DFT results

Formula, Case, Functional, Remark, Result
Cl/Ge(100)-(2×1) with Cl-Ge-Ge-Cl dimers, "etch step (*Ge)GeCl3 + HF(g) → *GeH + GeCl3F(g) (HF breaking the last Ge-Ge back bond; once the site has reacted with 2 Cl2), in-plane cell area of 1.28 nm²", HSE06-D3(BJ)//r2SCAN+rVV10, not checked against measurements; includes the strain of a crowded layer, adsorption energy E_ads before reaction (negative = exothermic) -0.27 eV
Si(110) surface with its remaining dangling bonds terminated by H, "reaction NH3(g) → NH2* + H* (dissociative adsorption) at two top atoms that face each other across a trough (bare Si and bare Si), surface supercell of 1.25 nm²", r2SCAN+rVV10, not checked against measurements, E_ads before reaction (negative = bound) -1.61 eV; reaction energy relative to the separated reactants -2.48 eV
F-covered amorphous HfO2 (6.7 F atoms/nm²), "ligand transfer F* + AlCl3 → Cl* + AlFCl2, which hands Cl to a top Hf atom (originally bonded to 5 F and 1 O), cell area 1.19 nm²", ωB97M-V//r2SCAN+rVV10, "not checked against measurements; one patch of a glass that a learned potential made; the surface is metastable, as it has a lower form", "E_ads before reaction (negative = bound) -2.29 eV; ΔE_r from isolated reactants to desorbed products 0.00 eV; ΔE_rxn (separated reactants → adsorbed products, before desorption) -2.01 eV; E_des(product) 2.00 eV"
OH-terminated α-Al2O3(0001) with a bridging-OH coverage of 15.3 per nm², "reaction O-AlMe2* + N2O → O-AlMe(OMe)* + N2 (oxidant's insertion; following O-H* + AlMe3 → O-AlMe2* + CH4; the grafted Al is bonded to one O and one OH of the surface), surface supercell of 1.37 nm²", HSE06-D3(BJ)//r2SCAN+rVV10, not checked against measurements, "E_ads before reaction (negative = bound) -0.35 eV; reaction energy after desorption of the gaseous product, relative to the separated reactants -3.30 eV; energy of reaction from isolated reactants to isolated products, at the best site identified -3.56 eV; ΔE_rxn from the separated reactants to the adsorbed products, prior to desorption -3.50 eV; energy required to desorb the gaseous product 0.20 eV"
"hydroxylated α-cristobalite SiO2(101) (single silanols, 4.9 OH/nm²)", "reaction Sn-O-H* + SiH3(NiPr2) → Sn-O-SiH3* + HNiPr2 (next cycle's ligand exchange; following O-H* + SnCl4 → O-SnCl3* + HCl and then O-SnCl3* + H2O → O-SnCl2(OH)* + HCl and then O-SnCl2(OH)* + H2O → O-SnCl(OH)2* + HCl and then O-SnCl(OH)2* + H2O → O-Sn(OH)3* + HCl; the grafted Sn is bonded to one O and one OH of the surface), simulation cell of area 1.63 nm²", r2SCAN+rVV10, not checked against measurements; the starting surface has a lower form, adsorption energy E_ads of the reactant (negative = exothermic) -0.82 eV; energy of reaction ΔE_r at the most favourable site studied (reactants and products both separated) -0.73 eV
diamond(100)-(2×1) with each dimer atom capped by one H, "etch step (*C)2(*CH)CH + H2O(g) → (*C)2(*CH)C(OH) + H2(g) (H2O replacing H), in-plane cell area of 1.01 nm²", HSE06-D3(BJ)//r2SCAN+rVV10 with a ωB97M-V cluster correction, not checked against measurements, adsorption energy E_ads before reaction (negative = exothermic) -0.10 eV; relative energy of the separated products (separated reactants = 0) 0.87 eV; ΔE (separated reactants → adsorbed products) 0.81 eV; E_des of the gaseous product 0.07 eV
GaN(0001) with three Cl for every four top Ga atoms, "ligand transfer Cl* + H(Me2amd) → Me2amd* + HCl (Me2amd = N,N'-dimethylacetamidinate), which hands Me2amd to a top Ga atom (originally bonded to 3 N and 2 Cl), cell area 1.05 nm²", RPBE//r2SCAN+rVV10, not checked against measurements; the polar slab has an unscreened field, "E_ads before reaction (negative = bound) 0.22 eV; ΔE_r from isolated reactants to desorbed products 2.04 eV; ΔE_rxn (separated reactants → adsorbed products, before desorption) 3.37 eV; overall reaction energy for the lowest-energy surface structure found, separated reactants to separated products 1.87 eV"
HfF4(100), "ligand transfer F* + Zn(C2H5)2 → C2H5* + ZnF(C2H5), which hands C2H5 to a top Hf atom (originally bonded to 6 F), 1.52 nm² cell", RPBE//r2SCAN+rVV10, not checked against measurements, "E_ads before reaction (negative = bound) 0.45 eV; ΔE_r from isolated reactants to desorbed products 1.37 eV; ΔE_rxn (separated reactants → adsorbed products, before desorption) 0.54 eV; E_des(product) 0.84 eV"
"fluorinated anatase TiO2(101) (5.2 terminal F nm⁻², 5.2 bridging F nm⁻²)", "etch step *TiF2 + HCl(g) → *TiF2-Cl + H (on 1 O) (HCl splitting its H-Cl bond), in-plane cell area of 1.16 nm²", r2SCAN+rVV10, not checked against measurements, "adsorption energy E_ads before reaction (negative = exothermic) -0.20 eV; reaction energy from separated reactants to product 1.04 eV; energy change for the same dissociation from isolated reactants to the lowest-energy product found, in any bonding arrangement 0.72 eV"
bare GeO2 rutile (110), "etch step F2(g) → F (on 1 Ge) + F (on 1 O) (F2 breaking its F-F bond), in-plane cell area of 1.07 nm²", HSE06-D3(BJ)//r2SCAN+rVV10, not checked against measurements; sensitive to the slab's thickness, adsorption energy E_ads before reaction (negative = exothermic) -0.12 eV; reaction energy from separated reactants to product -2.33 eV
"amorphous Si2N2O with 1.7 NH2, 3.4 OH and 3.4 NH per nm²", "etch step (*N)(*O)2SiF + HF(g) → (*N)(*O)SiF2 + *OH (HF breaking the Si-O back bond, with a neighbouring group of the surface as the proton's relay), at the Si that starts bonded to F at 1.59, O at 1.62, O at 1.62 and N at 1.70 Å, whose 1.62 Å bond breaks, 1.18 nm² cell", r2SCAN+rVV10, "not checked against measurements; one patch of a glass that a learned potential made; one site of one small amorphous model; the surface is metastable, as it has a lower form", adsorption energy E_ads before reaction (negative = exothermic) -0.83 eV; reaction energy at the most favourable site found (product relative to separated reactants) -0.51 eV
clean GaAs(110), "reaction Sb(CH3)3(g) → Sb(CH3)2* + CH3* (dissociative adsorption; Sb(CH3)2 goes to the As atom and CH3 to the Ga atom) at two bonded surface atoms (bare Ga and bare As), 1.35 nm² cell", HSE06-D3(BJ)//r2SCAN+rVV10, not checked against measurements, E_ads before reaction (negative = bound) -1.41 eV; reaction energy relative to the separated reactants -1.71 eV
hexagonal wurtzite ZnO(0001) surface hydroxylated with 5.6 bridge-bonded OH per nm², "reaction O-Sn(iPr)(NMe2)2* + H2O → O-Sn(iPr)(NMe2)(OH)* + HNMe2 (co-reactant's ligand exchange; following O-H* + Sn(iPr)(NMe2)3 → O-Sn(iPr)(NMe2)2* + HNMe2; the grafted Sn is bonded to one O and one OH of the surface), surface supercell of 1.08 nm²", ωB97M-V//r2SCAN+rVV10, not checked against measurements; the polar slab has an unscreened field, "E_ads before reaction (negative = bound) -1.05 eV; reaction energy after desorption of the gaseous product, relative to the separated reactants 0.02 eV; energy of reaction from isolated reactants to isolated products, at the best site identified -0.83 eV; ΔE_rxn from the separated reactants to the adsorbed products, prior to desorption -1.00 eV; energy required to desorb the gaseous product 1.03 eV"
4H-SiC(000-1) with one F on each top C atom, "etch step F(g) → F (on its neighbour Si), with the surface's C-Si parted (the first reaction of F• near the C-Si back bond of (*Si)3CF), cell area 0.98 nm²", RPBE//r2SCAN+rVV10, not checked against measurements; on the hexagonally stacked one of this polytype's two terraces, E_ads before reaction (negative = bound) -0.11 eV; reaction energy from the separated reactants to the product -1.86 eV
otherwise hydrogen-covered AlN(0001) surface, "reaction H2O(g) + C2H5* → OH* + C2H6(g) (exchange with a surface group; the molecule's H atom bonds to the surface group's C atom, and the rest of the molecule stays on the surface) at a surface Al atom, H on three top atoms in four, a neighbouring Al bears H, 1.00 nm² cell", r2SCAN+rVV10, not checked against measurements; the surface rearranged as it relaxed, "adsorption energy E_ads of the reactant (negative = exothermic) -2.18 eV; ΔE from infinitely separated reactants to infinitely separated products -1.63 eV; energy of the adsorbed products relative to the separated reactants, prior to desorption -2.37 eV; ΔE_des (gaseous product) 0.74 eV"
(0001) surface of β-Si3N4 terminated by NH2 (6.0 nm⁻²) and NH (6.0 nm⁻²), "etch step (*N)2ZrF2 + HF(g) → (*N)ZrF3 + *NH (HF breaking the Zr-N back bond; once the site has reacted with 1 HF; Zr in place of the reacting Si atom; the site also has a dative bond to *NH; the site also has a dative bond to *NH2), in-plane cell area of 1.50 nm²", r2SCAN+rVV10, not checked against measurements, adsorption energy E_ads before reaction (negative = exothermic) -0.86 eV; reaction energy from separated reactants to product -1.41 eV